Zr₂Zn₃Ga₃ in Pmmm, Si_Ga defect (next to 2 Ga, 6 Zn and 4 Zr), 1-in-12 replacement by DFT-r2SCAN → a 3.989 Å, lattice parameter b 4.021 Å, c lattice constant 8.154 Å, doped-site bond distance d_avg, averaged over the 12 nearest neighbours 2.844 Å, volumetric strain based on volume per atom -0.480 %
ScRhZn₄ in F4̄3m, Ti_Sc defect, 1-in-4 replacement by DD-r2SCANH → calculated E_LUMO − E_HOMO 0.000 eV, total spin moment per cell 1.001 μB, largest local magnetic moment (spin contribution) 0.910 μB
Co₃Pt₂Ni₄(100) surface in C2/m, 11.4 Å thick layer by DFT-HSE06 (remark: doubtful: it includes the strain energy of another functional's geometry) → specific surface energy 1.62 J/m2
V₄InGaC₂(112̄0) surface in P6̄m2, 5.9 Å thick layer by DFT-r2SCAN → specific surface energy 2.51 J/m2
Mg₂AgGaSeS₃ in Cm by DFT-r2SCAN → onset of the high-absorption region (α ≥ 10/μm) 3.441 eV, reflectivity R(λ = 589 nm) 17.49 %, real refractive index (589 nm) 2.438, optical extinction coefficient at a wavelength of 589 nm 0.000, real refractive index (193 nm) 2.623, optical extinction coefficient at a wavelength of 193 nm 1.435
Ru₂GeSn in P4/mmm, neutral Ru_Sn defect, 32-atom supercell, referenced to the pure elements by DFT-HSE06 (remark: doubtful: it includes the strain energy of another functional's geometry) → defect formation energy 1.47 eV
Au5Cu4Ga2 in C2/m by SevenNet-l3i5 (machine-learned potential) → atomic volume 15.4 Å³ per atom
CdMgZn₄O₆ in Cm by DFT-PBEsol → atomic volume 12.5 Å³ per atom
LaSc₅Zn₄(101) surface in P4/mmm, 6.5 Å thick layer by DFT-r2SCAN → specific surface energy 1.43 J/m2
BaMoO4 in C2/c, Ir substituting for Mo, 1 in 4 by DFT-r2SCAN → total spin moment per cell 1 μB, largest local magnetic moment (spin contribution) 0.464 μB, median optical transition energy 7.779 eV
CdSn₃Te₄(110) surface in P4/mmm, 9.3 Å thick layer by TASK → ionisation energy 3.82 eV
ScZn₂(112̄0) surface in P6/mmm, 6.4 Å thick layer by PET-OMAD-S (machine-learned potential) → specific surface energy 1.53 J/m2
Ba₈Au₅Ag in I4̄, neutral Ag_Au defect (site 1 of 2), supercell size: 28 atoms by r2SCAN+SOC → electronic density of states near the Fermi level (within about 0.4 eV) 0.772 states/eV per atom
K2PtSb2 in Cmcm, (100) surface, 13.8 Å film by DFT (LDA) → electron affinity (EA) 2.20 eV
Sc₂C₃N₆ in C2/m, neutral Oᵢ defect, supercell size: 33 atoms by DFT-HSE06 → calculated largest energy gap near the Fermi level 3.195 eV, calculated E_LUMO − E_HOMO 3.195 eV
chalcopyrite silver selenogallate in I4̄2d, Cd_Ga defect, 1-in-10 replacement by r2SCAN+D3(BJ)-ATM → substitution energy 0.98 eV
ZnGaAsS(112̄0) surface in R3m, 17.6 Å thick layer by DFT-r2SCAN → electron affinity (EA) 3.65 eV
RhPd₂Cu₅ in Fmmm by PBEsol+DMFT → highest long-lived on-site d-electron moment in the paramagnetic (PM) phase 0.214 μB, max. d-shell μ_inst 1.129 μB
Hf2Rh2Au in P4/mbm, (100) surface, 7.4 Å film by DFT-HSE06 → calculated VBM–CBM gap 0.00 eV
HfCrRuAl in F4̄3m by LAK → largest local magnetic moment (spin contribution) 3.338 μB
PdNb2S6 in C2/m by DFT-r2SCAN → electronic density of states near the Fermi level (within about 0.2 eV) 0.138 states/eV per atom
Re₂SSeTe₂ in P1̄, 2D sheet, 3-layer stack by optB88-vdW → ionisation energy 5.00 eV
orthorhombic SrSnO3 in Pnma, Lu substituting for Sr, 1 in 8 by DFT (LDA) (remark: doubtful: it includes the strain energy of another functional's geometry) → substitution energy -0.23 eV
NbWTe₄ in P3̄m1, In_W defect, 1-in-6 replacement by r2SCAN-L → electronic density of states near the Fermi level (within about 0.4 eV) 0.670 states/eV per atom
HfZrNb₂Sn₂ in I4mm, Ga_Sn defect (next to 4 Hf, 4 Nb and 1 Zr), 1-in-10 replacement by PET-MAD-S 1.6 (machine-learned potential) → substitution energy -0.33 eV
Mg₃CdZn₄O₈ in P3m1, neutral Vac_Mg defect (site 1 of 3), 48-atom supercell, referenced to the pure elements by DFT-r2SCAN → defect formation energy 8.66 eV
Hf₅Se₄ in I4/m by DFT-HSE06 → electronic density of states near the Fermi level (within about 0.4 eV) 0.382 states/eV per atom
KCu₃Se₂ in C2/m, neutral Vac_Se defect (6-fold site), supercell size: 36 atoms by DFT (LDA) → calculated largest energy gap near the Fermi level 0.576 eV, calculated E_LUMO − E_HOMO 0.576 eV
Fe₄NiAl₃ in Cmmm by DFT-HSE06 → electronic density of states near the Fermi level (within about 0.4 eV) 0.301 states/eV per atom, spin polarization near the Fermi level -15.61 %, largest local magnetic moment (spin contribution) 2.688 μB
Sr2CaCu2 in P4/mbm, neutral Ar interstitial, 30-atom cell, from the pure elements by DFT-r2SCAN → defect formation energy 2.61 eV
Ge₄Si₅C₃ in P3m1 by GFN1-xTB (tight binding) → electronic density of states near the Fermi level (within about 0.4 eV) 0.136 states/eV per atom
BaPd₂Al(100) surface in Pmmn, 6.5 Å thick layer by DFT-PBEsol → work function 3.27 eV